According to r²SCAN, PtRh5Te8 (F-43m, cubic) has a density of states at the Fermi energy of 0.50 per eV per atom. According to r²SCAN, TaPt3Al2 (P4/mmm) has a theoretical band-gap energy (incl. SOC) of 0.00 eV. At the HSE level, monoclinic CuNb2O6 (P21/c) shows a maximum absolute site-projected moment within Cu spheres of 0.77 Bohr magnetons. At the r²SCAN level, Mg2Sc3CrS8 (R-3m) shows a shear modulus μ of 29.7 GPa, a Young's modulus E of 78.9 GPa, a Poisson ratio of 0.33, a crystal density of 2.79 g cm⁻³, a bulk modulus −V(∂P/∂V) of 77.4 GPa and a universal elastic anisotropy (AU) of 0.75. At the r2SCAN+rVV10 level, ZnPSeS2 (C2/m, monoclinic) shows an EFG Vzz (Se) of 43.0 ×10²¹ V/m², a Se quadrupolar asymmetry parameter ηQ of 0.10, an EFG Vzz (S) of 17.7 ×10²¹ V/m², a S quadrupolar asymmetry parameter ηQ of 0.07, an absolute value of eQV_zz/h at the sulfur nucleus of 29.7 MHz and a maximum sulfur nuclear quadrupole resonance (NQR) frequency of 14.9 MHz. According to r2SCAN+rVV10, SnS (P4/nmm) has a mean Bader atomic volume of tin of 25.2 Å³ and a mean Bader atomic volume of sulfur of 25.9 Å³. According to r²SCAN, BaGeF6 (R-3) has a second-order elastic constant C11 of 82.1 GPa, a second-order elastic constant C12 of 18.7 GPa, a second-order elastic constant C13 of 21.0 GPa, a second-order elastic constant C33 of 125 GPa, a second-order elastic constant C44 of 19.5 GPa and a second-order elastic constant C14 of 1.6 GPa. According to r2SCAN+rVV10, RbKSrCl4 (I4mm, tetragonal) has a V/N of 35.8 Å^3/atom. At the r²SCAN level, BaTiP2S8 (P-3) shows a second-order elastic constant C15 of 3.5 GPa. According to r2SCAN+rVV10, SiH3I (P21/c) has a 3p-projected electron count per Si site in the occupied bands of 2.4, a DOS-weighted average of E − E_VBM over occupied Si 3p states of -2.89 eV, a 1s-projected electron count per H site in the occupied bands of 1.1, a DOS-weighted average of E − E_VBM over occupied H 1s states of -3.71 eV, a 5p-projected electron count per I site in the occupied bands of 5.2 and a DOS-weighted average of E − E_VBM over occupied I 5p states of -0.97 eV. According to r²SCAN, Ba3Mg7Zn4 (C2/m, monoclinic) has a Ba 5d projected DOS at the Fermi level (states/eV per Ba atom) of 1.03 and a Zn 3d projected DOS at the Fermi level (states/eV per Zn atom) of 0.004. At the r2SCAN + SOC level, trisilver phosphate (Pmn2_1, orthorhombic) shows a magnitude of the valence-band spin splitting of 0.00 meV and a conduction-electron spin splitting of 0.00 meV. According to r²SCAN, Li2AgNbS4 (Pmn2_1, orthorhombic) has an EFG Vzz (Li) of 0.023 ×10²¹ V/m², a Li quadrupolar asymmetry parameter ηQ of 0.44, an absolute value of eQV_zz/h at the lithium nucleus of 0.022 MHz, a maximum lithium nuclear quadrupole resonance (NQR) frequency of 0.011 MHz, an EFG Vzz (Ag) of 2.83 ×10²¹ V/m² and an Ag quadrupolar asymmetry parameter ηQ of 0.28. According to r2SCAN+rVV10, SrBi2Te4 (R-3m, rhombohedral) has an ab-plane effective electron mass of 0.15 m_e and an electron m* (∥ c) of 0.86 m_e. At the r²SCAN level, NaBaYWO6 (F-43m, cubic) shows a 5p-projected electron count per Ba site in the occupied bands of 5.9, a DOS-weighted average of E − E_VBM over occupied Ba 5p states of -10.76 eV, a 4d-projected electron count per Y site in the occupied bands of 1.3, a DOS-weighted average of E − E_VBM over occupied Y 4d states of -2.67 eV, a 5d-projected electron count per W site in the occupied bands of 3.0 and a DOS-weighted average of E − E_VBM over occupied W 5d states of -4.06 eV. According to r2SCAN+rVV10, C28H18Cl6Cu2N2O16 (P-1, triclinic) has an absolute value of eQV_zz/h at the copper nucleus of 78.4 MHz and a maximum copper nuclear quadrupole resonance (NQR) frequency of 39.6 MHz.